{"formula": "single Rh adatom on a free-standing pristine GaS monolayer", "xc": "RPBE on r2SCAN+rVV10 geometries", "remark": "the same calculation in r2SCAN+rVV10 missed its lab check; may not be converged", "relative energy of the permeation transition state (reference: isolated atom) [eV]": -1.49}
{"formula": "gaseous MoO2I", "case": "name: iododioxomolybdenum", "xc": "B2GP-PLYP-D3(BJ)//ωB97X-D3(BJ)", "remark": "not checked against measurements; spin-contaminated; probably a little low, as the bonds to iodine come out too short", "first VDE of the corresponding monoanion [eV]": 2.78}
{"formula": "ZrPtAl", "sg": "P-62m", "case": "r²SCAN geometry", "xc": "HSE", "average Fermi velocity [×10⁵ m/s]": 4.49}
{"formula": "silicon (space group Fd-3m) with a substitutional indium concentration of 1.5×10²¹ atoms/cm³ (3.12 at.%)", "case": "periodic charge-neutral doping, pristine r2SCAN lattice constants, SOC not included", "xc": "LAK on r2SCAN geometries", "remark": "not checked against measurements", "shift of the lowest VBM sublevel (doped − undoped) [eV]": -0.801, "spectral weight in the lowest-energy level arising from valence band edge splitting [%]": 17, "doping-induced shift of the second-lowest sublevel of the split valence band edge [eV]": 0.338, "Bloch spectral weight of the second level of the split VBM in order of increasing energy [%]": 80}
{"formula": "the gas-phase reaction BiEt3 + NH3 → BiEt2(NH2) + C2H6", "xc": "ωB97M-V//PBE0-D3(BJ)", "remark": "not checked against measurements", "molar enthalpy of reaction, Δ_rH_m, at 298 K [kJ mol⁻¹]": -8.9, "ΔrG (298 K, 1 bar) [kJ mol⁻¹]": -13, "ΔrG (500 K, 1 bar) [kJ mol⁻¹]": -17, "ΔrG (700 K, 1 bar) [kJ mol⁻¹]": -21}
{"formula": "the aqueous cleavage of the Nb-O bond of NbO(OH)2-ONbO(OH)2 (a cluster model of Nb2O5) by F⁻", "case": "3 further explicit waters, etchant at 1 mol/L, an alternative to the lowest path found, a path on which the metal first binds the new group", "xc": "ωB97M-V/SMD//B3LYP-D4", "remark": "this method missed its lab check; the metal has fewer neighbors than in many solids, so may react far more easily than its film; the metal may hold too few waters; ωB97M-V's barriers on metals are below measured ones; forms with a further bridge, which can be much lower, were left out", "Gibbs energy of activation at 25 °C taken as the largest increase from the reactants or any preceding minimum [kJ mol⁻¹]": 60.2}
{"formula": "Ge dangling bond back-bonded to three O atoms near the GeO2/Ge(001) interface", "case": "3.7 Å into the amorphous GeO2 from interface 2, total charge 0, reaction: Ge• + H2 → Ge-H + H", "xc": "r²SCAN", "remark": "one path at one site in one model; not checked against measurements", "forward reaction barrier [eV]": 1.21, "reverse barrier [eV]": 0.12, "ΔE_rxn [eV]": 1.09}
{"formula": "amorphous silicon oxycarbide with 9% C and no H (modelled as Si42C10O64)", "case": "reaction Si-O + H2O → Si-OH + H-O of one molecule with one Si-O bond, lowest found in a search over such bonds", "xc": "r2SCAN on r2SCAN+rVV10 geometries", "remark": "the same calculation in r2SCAN+rVV10 missed its lab check on reaction energies; the glass is a bond-switching model", "overall reaction energy from the free gas molecule and guest-free glass to the product (negative if downhill) [eV]": -1.48}
{"formula": "C2H6/NiAl(110) with mixed Al/Ni termination", "xc": "optB88-vdW//rev-vdW-DF2", "remark": "the same calculation in rev-vdW-DF2 missed its lab check on binding energies", "Gibbs adsorption energy within the harmonic approximation at 200 °C and 10 Pa [eV]": 0.69, "Gibbs adsorption energy within the harmonic approximation at 300 °C and 10 Pa [eV]": 0.87, "Gibbs adsorption energy within the harmonic approximation at 400 °C and 10 Pa [eV]": 1.05}
{"formula": "abstraction InF3(g) + SiH3(g) → InF2(g) + SiH3F(g)", "xc": "CCSD(T)//ωB97X-D3(BJ)", "H(products) − H(reactants) at 298 K [kJ mol⁻¹]": -195.9}
{"formula": "gas-phase reaction WO2(OtBu)2 → WO2(OtBu) + OtBu", "xc": "PBE0-D3(BJ)", "remark": "not checked against measurements", "DH_298 (bond dissociation enthalpy) [kJ mol⁻¹]": 447.2, "ΔS of reaction at T = 298 K and p = 1 bar [J/(mol K)]": 212}
{"formula": "the aqueous cleavage of the Ge-O bond of GeF3-OSiH3 (a cluster model of SiGe's oxide) by H3PO4", "case": "3 further explicit waters, etchant at 1 mol/L, associative path", "xc": "LC-ωPBE-D3(BJ)/SMD//B3LYP-D4", "remark": "this method missed its lab check", "relative Gibbs energy of intermediate 1 (adduct, 25 °C, separated reactants = 0) [kJ mol⁻¹]": -25.0, "G(TS2) − ΣG(isolated reactants) for the Ge–O bond-forming step at 25 °C [kJ mol⁻¹]": -13.3, "relative Gibbs energy of the adduct INT2 (25 °C, separated reactants as zero) [kJ mol⁻¹]": -47.1, "G(INT3, adduct) − G(separated reactants) at 25 °C [kJ mol⁻¹]": -40.7, "ΔG(isolated reactants → H-transfer TS4) at 25 °C [kJ mol⁻¹]": -31.0, "ΔG of adduct intermediate IM4 with respect to the separate reactants at 25 °C [kJ mol⁻¹]": -31.9}
{"formula": "β-trisilicon tetranitride", "case": "La hopping between interstitial positions, path: the lowest for long-range travel along one line, charge +3", "xc": "r²SCAN", "remark": "not checked against measurements", "energy barrier to migration with the cell volume changed hydrostatically by -1.5% [eV]": 0.259, "energy barrier to migration with the cell volume changed hydrostatically by +1.5% [eV]": 0.272, "migration energy at -2% biaxial strain in the (001) plane [eV]": 0.305, "migration energy at +2% biaxial strain in the (001) plane [eV]": 0.229, "Em under [100] uniaxial stress at -1% strain [eV]": 0.272, "Em under [100] uniaxial stress at +1% strain [eV]": 0.261}
{"formula": "isolated neutral As–La diatomic system", "case": "lowest-energy electronic solution found, classical scattering integral over the repulsive part of the pair potential, As impact on La at rest, energy as E_lab", "xc": "scalar-relativistic r2SCAN", "remark": "not checked against measurements", "nuclear stopping cross section per target atom at a projectile energy of 154 eV [eV Å²]": 365, "nuclear stopping cross section per target atom at a projectile energy of 462 eV [eV Å²]": 674, "nuclear stopping cross section per target atom at a projectile energy of 1539 eV [eV Å²]": 1230, "nuclear stopping cross section per target atom at a projectile energy of 4618 eV [eV Å²]": 1940}
{"formula": "N-adatom 2×2 surface of GaN(0001), covered with H", "case": "neutral Ca atom on Ga's site, surface supercell of 1.05 nm²", "xc": "RPBE//r2SCAN+rVV10", "remark": "r2SCAN+rVV10 missed its lab check; includes a rearrangement of the surface; other bonds change too; the polar slab has an unscreened field", "segregation energy from the fifth atomic layer to the top atomic layer (a covered site) (negative if favourable) [eV]": -0.99}
{"formula": "gaseous tetrakis(ethylmethylamido)zirconium (Zr(NEtMe)4)", "case": "Zr atom (bonded to 4 N), molecule in isolation", "xc": "PBEsol ΔSCF on r2SCAN+rVV10 geometries", "remark": "its lab check passed, but lacked some of these elements; less sure for a transition metal in a compound", "zirconium 3d5/2 core-electron binding energy shift (ΔCEBE) from Zr bonded to 4 Cl in gaseous ZrCl4 [eV]": -4.09}
{"formula": "acetylacetone (enol) adsorbed on Mo(110), with half a layer of O in threefold hollows (2×1)", "case": "molecular adsorption, coverage 0.89 nm⁻²", "xc": "vdW-DF2", "remark": "at best metastable, as a reacted form is lower in r2SCAN+rVV10", "minimum O-Mo distance between adsorbate O and surface Mo [Å]": 2.36}
{"formula": "gaseous Bi(OtBu)3", "case": "name: tris(tert-butoxo)bismuth", "xc": "ωB97M-V without VV10//ωB97X-D3(BJ)", "permanent dipole moment [D]": 2.68}
{"formula": "a-InGaZnO (In:Ga:Zn = 2:1:1)", "case": "O atom (neighbours Ga at 1.82 Å (which has 4 O), In at 2.07 Å (5 O), In at 2.17 Å (5 O)), melt-quench model no. 5, without defects", "xc": "HSE06 ΔSCF on r2SCAN geometries", "remark": "not checked against measurements; a learned potential made the glass", "ΔBE(O 1s) relative to the O mean in the defect-free film [eV]": 0.07}
{"formula": "pentatitanium trisilicide (Ti5Si3)", "sg": "P63/mcm", "case": "Si interstitial", "xc": "RPBE + defect scattering theory", "remark": "not checked against measurements; only the initial slope, as a whole at.% may add far less", "average residual resistivity per at.% over crystal directions, dilute limit [μΩ cm per at.%]": 46.6}
{"formula": "amorphous MoO3, OH coverage 4.1 nm⁻² (native MoOx model)", "case": "reaction O-H* + SiMe2(NMe2)2 → O-SiMe2(NMe2)* + HNMe2 (SiMe2(NMe2)2 = bis(dimethylamino)dimethylsilane), supercell area of 1.46 nm²", "xc": "HSE06-D3(BJ)//r2SCAN+rVV10", "remark": "not checked against measurements; one patch of a glass that a learned potential made", "ΔE_rxn (separated reactants → separated products) [eV]": -1.13}
{"formula": "SiO2/4H-SiC (polar faces, model 4)", "case": "Si vacancy (charge +2; 3.9 Å into the 4H-SiC from the interface at the C face (000-1) of 4H-SiC; nearest its centre are C at 0.5 Å, C at 1.6 Å and C at 1.6 Å) in a stack", "xc": "PBEsol on HSE06 geometries", "remark": "atoms' shifts narrowly missed their lab check; one small model of the interface; atoms move off their sites", "change in Si 2p binding energy on introducing the defect (initial-state model, single atom, higher in value of 2 kinds of site 3.1 Å from the defect centre) [eV]": 1.03, "initial-state Si 2p core-level shift (CLS) in binding energy due to the defect for a single atom at 3.2 Å from its centre (lower in value of 2 inequivalent sites there) [eV]": 0.98, "mean initial-state Si 2p core-electron binding energy shift (ΔCEBE) induced by the defect on 3 atoms lying 3.2 Å from its centre, the higher in value of 2 classes at that radius [eV]": 1.23, "defect-induced initial-state ΔEB(C 1s) for one atom at a distance of 3.4 Å from the defect center [eV]": 0.74}
{"formula": "gas-phase reaction MoO2Br2 + B(OH)(OSiH3)2 → MoO2(OB(OSiH3)2)Br + HBr", "case": "second reactant: a molecular model of boron's hydroxyl; surface modeled: silica", "xc": "PBE0-D3(BJ)//ωB97X-D3(BJ)", "remark": "not checked against measurements", "H(products) − H(reactants) at 298 K [kJ mol⁻¹]": 27.3}
{"formula": "bare copper(111)", "case": "reaction RuO4 → RuO4* (between the inhibitors) at a full inhibitor layer of trichloro(propyl)silane (bound by Si(nPr)Cl3 → SiC3H7Cl2* + Cl*; 2.0 per nm²), 1.48 nm² supercell, gas pressure 10 Pa", "xc": "transition-state theory on r2SCAN+rVV10", "remark": "not checked against measurements; from a constrained structure, not a true saddle; the inhibitors move aside, over an unknown barrier; the top may be a constrained point on the way into the layer; with estimated vibrations", "log10 of the site-normalised net rate (s⁻¹) at 150 °C, parallel reactions not considered": 4.0, "log10 of the site-normalised net rate (s⁻¹) at 250 °C, parallel reactions not considered": 3.5, "log10 of the site-normalised net rate (s⁻¹) at 350 °C, parallel reactions not considered": 3.1}